Simulation summary

Fe₂Co₇Pt₃ [Cm] ((001) biaxial strain, ε = -3%) was studied in DFT-PBEsol, where its density of states within about 0.4 eV of the Fermi level equals 1.072 states/eV per atom, its spin polarisation near the Fermi level equals -40.40 %, its largest spin moment on one atom equals 2.651 μB, its energy relative to the unstrained cell equals 32.17 meV/atom and its mean in-plane stress, positive in tension equals -15.52 GPa.

Hf₆MnAsP [P6̄] (↑↓↑↓ spin stacking of (0001) planes) was studied in DFT-PBEsol, where its density of states within about 0.4 eV of the Fermi level equals 0.827 states/eV per atom.

Fe₂Co₇Ni₃ [Cm] was studied in DFT-HSE06, where its density of states within about 0.4 eV of the Fermi level equals 0.350 states/eV per atom, its spin polarisation near the Fermi level equals -38.06 % and its largest spin moment on one atom equals 3.197 μB.

Within GFN1-xTB (tight binding), ZrTi₅S₈ [Cmmm] (uniaxial strain ε = +3% along [001]) is found to have a density of states within about 0.4 eV of the Fermi level of 2.969 states/eV per atom.

H₆NiO₃F₃ [R3m] was studied in AM05, where its density of states within about 0.4 eV of the Fermi level equals 0.203 states/eV per atom, its spin polarisation near the Fermi level equals 95.74 % and its largest spin moment on one atom equals 0.758 μB.

Co₆Mn₅Fe [C2/m] was studied in DFT-HSE06 (remark: doubtful: it relaxed to a cell whose proportions differ from the given one's by over 8%), where its density of states within about 0.4 eV of the Fermi level equals 0.225 states/eV per atom, its spin polarisation near the Fermi level equals -0.35 % and its largest spin moment on one atom equals 4.086 μB.

Within DFT (LDA), Cr₆SnSi [P3] is found to have a density of states within about 0.4 eV of the Fermi level of 0.825 states/eV per atom.

PtMn [P4/mmm] (ε_biax = +3% in the (100) plane, all other strains zero) was studied in DFT-PBEsol (remark: doubtful: the run may have ended in a false, metastable or unconverged electronic or spin state), where its density of states within about 0.4 eV of the Fermi level equals 0.590 states/eV per atom.